First-principles data

Compound, Space group, Case, Theory, Result
orthorhombic Ba31 Se32, Amm2, -, r2SCAN+rVV10, mean atomic volume 36.5 Å^3/atom
orthorhombic Er2 S3, Pnma, -, DFT (r2SCAN), shear modulus G 48 GPa; tensile modulus 122 GPa
tetragonal Fe1 Pt4, I4/m, -, DFT (r2SCAN), largest atomic magnetic moment 3.46 μB; saturation magnetisation μ_0M_s 0.75 T; abs((N_↑ − N_↓)/(N_↑ + N_↓)) at EF 58 %; energetic preference for ferromagnetism over the lowest-lying alternative ordering 73 meV per magnetic atom
Ni3Zr8IrN8Se8, R-3m, -, DFT (r2SCAN), theoretical density 6.94 g cm⁻³; energy above the convex hull of competing phases 52 meV/atom; E_coh 5.87 eV/atom; DOS at the Fermi level 0.31 per eV per atom
hexagonal Ce1 Ni5, P6/mmm, -, DFT (r2SCAN), degree of current spin polarization (negative when minority-spin dominated) 17 %; minimum plasma frequency over all directions 3.10 eV; largest principal plasma frequency 3.99 eV; resistivity scaling figure of merit ρ0 × λ 12.9 10⁻¹⁶ Ω m²; best-axis resistivity scaling figure of merit ρ0 × λ 9.4 10⁻¹⁶ Ω m²; product of bulk resistivity and mean free path along the least favourable axis 15.8 10⁻¹⁶ Ω m²
trigonal Al2 Mg6 O9, P3̄1m, -, DFT (r2SCAN), theoretical density 3.64 g cm⁻³; energy above the convex hull of competing phases 75 meV/atom; E_coh 5.54 eV/atom
triclinic Ba4 O26 Ti11, P1, -, DFT (r2SCAN), theoretical density 4.64 g cm⁻³; energy above the convex hull of competing phases 23 meV/atom; E_coh 6.63 eV/atom
NaCa2Ir2O7, Cmc21, (100) surface, r2SCAN+rVV10, surface energy 1.00 J m⁻²
Cu2InGaTe4, I-42m, -, HSEsol, mean atomic volume 28.0 Å^3/atom
PoO(TeO3), C2/c, -, r2SCAN+rVV10, theoretical density 6.99 g cm⁻³; energy above the convex hull of competing phases 22 meV/atom; E_coh 3.85 eV/atom
monoclinic C3 Hf12 N12 Sr1, C2/m, -, DFT (r2SCAN), mean atomic volume 13.8 Å^3/atom
trigonal Al8 N8 Sn5, P3m1, -, DFT (r2SCAN), mean atomic volume 14.3 Å^3/atom